With DFT-r2SCAN, we obtain for a (11-20) slab of scandium monosulfide (space group P6₃/mmc, no. 194) (5.4-Å-thick slab) a DOS within ~0.4 eV of E_F of 0.529 states/eV per atom.

Calculations on a neutral hafnium vacancy defect (v_Hf) (site 2 of 3) in Hf₆NbC₇ (space group R-3m, no. 166) (42-atom simulation cell) with DFT-PBEsol yield a DOS within ~0.4 eV of E_F of 0.288 states/eV per atom.

Calculations on Ca substituting for Na (site 1 of 2) in Na2AgPbCl6 (space group R3) (1 in 8) with DFT-HSE06 yield a DOS within ~0.4 eV of E_F of 0.216 states/eV per atom.

Calculations on a neutral iridium vacancy defect (v_Ir) in WMoIrRh (space group Pmmm, no. 47) (32-atom simulation cell) with DFT-HSE06 yield a DOS within ~0.4 eV of E_F of 0.477 states/eV per atom.

Calculations on a substitutional lead impurity at the indium site (Pb_In) in Y₄Zn₃In (space group R-3m, no. 166) (sublattice concentration 1/4) with DFT-HSE06 yield a DOS within ~0.4 eV of E_F of 0.560 states/eV per atom.

Calculations on PdCuAu₃ (space group Cm, no. 8) with DFT (LDA) yield a DOS within ~0.4 eV of E_F of 0.340 states/eV per atom.

With DFT-r2SCAN, we obtain for a substitutional aluminum impurity at the platinum site (Al_Pt) in RhPtSi (space group F-43m, no. 216) (sublattice concentration 1/8) a DOS within ~0.4 eV of E_F of 0.242 states/eV per atom.

With vdW-DF-cx, we obtain for a substitutional nickel impurity at the copper site (Ni_Cu) (8-fold site) in Ag₅Cu₄ (space group I4/mmm, no. 139) (6.25% Ni doping) a DOS within ~0.4 eV of E_F of 0.328 states/eV per atom.

Calculations on ZrPdAl₅ (space group P4/mmm, no. 123) with vdW-DF3-opt1 yield a DOS within ~0.4 eV of E_F of 0.392 states/eV per atom.

Calculations on Cr2FeGaN (space group P4/mmm) with DFT-HSE06 yield a DOS within ~0.4 eV of E_F of 0.323 states/eV per atom, a spin polarisation in the vicinity of the Fermi level of 22.93 % and a highest spin magnetic moment among all atomic sites of 2.958 μ_B.

With DFT-HSE06, we obtain for Sc₃Fe₈Ga (space group Cm, no. 8) a DOS within ~0.4 eV of E_F of 0.450 states/eV per atom, a spin polarisation in the vicinity of the Fermi level of -33.94 % and a highest spin magnetic moment among all atomic sites of 2.925 μ_B.

With r2SCAN+D3(BJ)-ATM, we obtain for Sc4SbS3 (space group P63/mmc) a DOS within ~0.4 eV of E_F of 0.464 states/eV per atom.

Calculations on a substitutional sulfur impurity at the oxygen site (S_O) in Zr₆NO (space group R32, no. 155) (sublattice concentration 1/4) with DFT-PBEsol yield a DOS within ~0.4 eV of E_F of 0.731 states/eV per atom.

With DFT-r2SCAN, we obtain for a neutral antimony-on-nickel antisite defect (Sb_Ni) in InNiSb (space group F-43m, no. 216) (24-atom simulation cell) (remark: doubtful) a DOS within ~0.4 eV of E_F of 0.422 states/eV per atom.

With DFT-r2SCAN, we obtain for a substitutional bismuth impurity at the copper site (Bi_Cu) in Cu₆MnO₈ (space group I4/mmm, no. 139) (sublattice concentration 1/12) a DOS within ~0.4 eV of E_F of 0.249 states/eV per atom.

Calculations on a neutral silver vacancy defect (v_Ag) (site 1 of 5) in PdAg₁₅ (space group P-6m2, no. 187) (32-atom simulation cell) with DFT-r2SCAN yield a DOS within ~0.4 eV of E_F of 0.286 states/eV per atom.

With DFT-HSE06, we obtain for TaCo₂ (space group Fd-3m, no. 227) (remark: doubtful: the cell isn't fully relaxed) a DOS within ~0.4 eV of E_F of 0.584 states/eV per atom, a spin polarisation in the vicinity of the Fermi level of -22.06 % and a highest spin magnetic moment among all atomic sites of 2.257 μ_B.

With DFT-r2SCAN, we obtain for CoGaGe (space group Pnma) a DOS within ~0.4 eV of E_F of 0.553 states/eV per atom.

Calculations on V₃Al (space group Cmmm, no. 65) with DFT-r2SCAN yield a DOS within ~0.4 eV of E_F of 1.132 states/eV per atom.

Calculations on a substitutional gallium impurity at the platinum site (Ga_Pt) in PdPtSn (space group P-62m, no. 189) (sublattice concentration 1/9) with DFT-HSE06 yield a DOS within ~0.4 eV of E_F of 0.203 states/eV per atom.

Calculations on 2H-TaS2 (space group P63/mmc) with HSE06+D3(BJ) yield a DOS within ~0.4 eV of E_F of 0.525 states/eV per atom.

Calculations on GdCo2Si2 (space group I4/mmm) with DFT-HSE06 yield a DOS within ~0.4 eV of E_F of 0.242 states/eV per atom and a highest spin magnetic moment among all atomic sites of 7.141 μ_B.

With r2SCAN+rVV10, we obtain for Nb₅Mo (space group P4/mmm, no. 123) a DOS within ~0.4 eV of E_F of 1.151 states/eV per atom.

Calculations on ordered In₀.₂₅Ga₁.₂₅Al₀.₅NP (space group P1, no. 1) with DFT (LDA) yield a DOS within ~0.4 eV of E_F of 0.065 states/eV per atom.

Calculations on HfCoPdIn (space group F-43m, no. 216) with BLYP yield a DOS within ~0.4 eV of E_F of 0.740 states/eV per atom and a highest spin magnetic moment among all atomic sites of 0.482 μ_B.

With DFT-PBEsol, we obtain for WCoNi₂ (space group I-4m2, no. 119) a DOS within ~0.4 eV of E_F of 0.807 states/eV per atom.

Calculations on Ir₂ZnGa (space group P4/mmm, no. 123) with vdW-DF3-opt2 yield a DOS within ~0.4 eV of E_F of 0.289 states/eV per atom.

Calculations on a neutral boron interstitial (Bᵢ) in ZrCrB (space group P4/nmm, no. 129) (24-atom simulation cell) with DFT-HSE06 yield a DOS within ~0.4 eV of E_F of 0.331 states/eV per atom.

Calculations on a neutral barium vacancy defect (v_Ba) in Ba₂GaAl₄Si₃ (space group P-4m2, no. 115) (30-atom simulation cell) with HISS yield a DOS within ~0.4 eV of E_F of 0.229 states/eV per atom.

Calculations on a 2D slab of Zr₂TaS₆ with DFT-HSE06 (remark: doubtful) yield a DOS within ~0.4 eV of E_F of 0.309 states/eV per atom.

With TM, we obtain for a neutral S vacancy (4-fold site) in Sc3S4 (space group I4/mmm) (35-atom cell) a DOS within ~0.4 eV of E_F of 0.419 states/eV per atom.

Calculations on Co3Ga2Al (space group P4/mmm) with DFT-r2SCAN yield a DOS within ~0.4 eV of E_F of 0.545 states/eV per atom.